MACE-MPA-0 (machine-learned potential) run on hexagonal Cr2MoVN4 (chromium molybdenum vanadium nitride) (space group P-6m2) finished: heat of formation = -0.6 eV per atom